amorphous 2:1:3 indium-gallium-zinc oxide, Zn atom (bonded to 4 O; 2.46 Å from the defect) at an O vacancy holding two H (charge +2; as one H on metal and a hydroxyl; the missing O was bonded to 3 In and 1 Zn; nearest metals In at 2.1 Å, In at 2.1 Å, Zn at 2.5 Å, In at 2.6 Å and Zn at 3.2 Å) | DFT (r2SCAN) (remark: such values missed their lab check; a learned potential made the glass; the sign means little, as η is near 1) | quadrupole coupling C_Q of ⁶⁷Zn: 18.7 MHz | field-gradient asymmetry η: 0.93
amorphous GaZnO_x (Ga/Zn = 1/5), Zn atom (bonded to 4 O; 2.46 Å from the defect) at interstitial H (charge -1; as a hydroxyl; nearest metals Zn at 2.5 Å, Zn at 2.5 Å, Zn at 2.8 Å, Zn at 2.9 Å and Ga at 3.0 Å) | LAK on r²SCAN geometries (remark: such values missed their lab check; a learned potential made the glass; metals trap two of the electrons, and in HSE06 such forms are almost never as stable as charge +1; includes a lasting rearrangement of the glass) | quadrupole coupling C_Q of ⁶⁷Zn: -20.5 MHz
amorphous InZnO_x (In/Zn = 1/5), Zn atom (bonded to 4 O; 3.23 Å from the defect) at an O vacancy holding one H (charge +1; as H on metal; the missing O was bonded to 4 Zn; nearest metals Zn at 1.9 Å, Zn at 1.9 Å, Zn at 2.1 Å, Zn at 2.6 Å and Zn at 3.2 Å) | HSE06 on r²SCAN geometries (remark: such values missed their lab check; a learned potential made the glass) | quadrupole coupling C_Q of ⁶⁷Zn: 17.5 MHz
amorphous InZnO_x (In/Zn = 1/2), Zn atom (neighbours O at 1.90, 2.02 and 2.05 Å; H at 1.60 Å; nearest metal Zn at 2.92 Å; 1.6 Å from the defect) at interstitial H (charge -1; as H on metal; nearest metals Zn at 1.6 Å, In at 2.2 Å, Zn at 2.4 Å, In at 3.1 Å and Zn at 3.1 Å) | HSE06 on r²SCAN geometries (remark: such values missed their lab check; a learned potential made the glass; usually not the lowest form at this charge) | quadrupole coupling C_Q of ⁶⁷Zn: -24.7 MHz | field-gradient asymmetry η: 0.69
amorphous In-Zn oxide (In:Zn = 1:3), Zn atom (with a share of the trapped electrons; neighbours O at 1.90, 2.01 and 2.10 Å; nearest metal Zn at 2.49 Å; 4.36 Å from the defect) at interstitial H (charge -1; as a hydroxyl; nearest metals Zn at 2.2 Å, Zn at 2.4 Å, Zn at 2.5 Å, Zn at 2.5 Å and Zn at 2.6 Å) | HSE06 on r²SCAN geometries (remark: such values missed their lab check; a learned potential made the glass; it may ionize in a larger cell; metals trap two of the electrons, and in HSE06 such forms are almost never as stable as charge +1) | quadrupole coupling C_Q of ⁶⁷Zn: 22.5 MHz | field-gradient asymmetry η: 0.67
amorphous Ga-Zn oxide (Ga:Zn = 1:1), Zn atom (bonded to 4 O; 3.84 Å from the defect) at an O vacancy with one H 2.2 Å away (charge -1; as H on metal; the missing O was bonded to 1 Ga and 3 Zn; the metals nearest to the vacant site are Zn at 1.5 Å, Zn at 1.9 Å, Zn at 2.1 Å, Ga at 2.3 Å and Ga at 3.4 Å) | LAK on r²SCAN geometries (remark: such values missed their lab check; a learned potential made the glass; the structure isn't a minimum in HSE06; metals trap two of the electrons) | quadrupole coupling C_Q of ⁶⁷Zn: 20.5 MHz
amorphous 1:3:6 indium-gallium-zinc oxide, Zn atom (bonded to 3 O and 1 H; to 5 O without the defect; 1.67 Å from the defect) at an O vacancy holding one H (charge -1; as H on metal; the missing O was bonded to 1 Ga and 3 Zn; nearest metals Zn at 1.7 Å, Ga at 1.8 Å, Zn at 2.1 Å, Zn at 2.1 Å and Ga at 3.4 Å) | LAK on r²SCAN geometries (remark: such values missed their lab check; a learned potential made the glass; it may ionize in a larger cell; metals trap two of the electrons, and in HSE06 such forms are almost never as stable as charge +1) | quadrupole coupling C_Q of ⁶⁷Zn: 17.1 MHz